| formula | case | functional | remark | orders of magnitude by which uptake on Cu(111) is faster than on SiOCH at 150 °C | orders of magnitude by which uptake on Cu(111) is faster than on SiOCH at 250 °C |
|---|---|---|---|---|---|
| bare Cu(111) vs. methylated amorphous SiO2 standing in for SiOCH, σ(Si-CH3) = 2.8 nm⁻², σ(OH) = 1.4 nm⁻² | initial uptake of RuO4 after the inhibitor (dimethylamino)trimethylsilane (100 Pa; a full layer wherever it stays), precursor pressure of 10 Pa | transition-state theory on optB88-vdW//r2SCAN+rVV10 (no better than guessing on published processes) | r2SCAN+rVV10 missed its lab check on sticking probabilities; first steps on ideal surfaces, not a film's selectivity; one patch of a glass that a learned potential made; the slab may have a lower form; this approach missed its lab check on selectivity; uptake on Cu(111) may be too high; uptake on SiOCH is rough | 11.8 | 11.1 |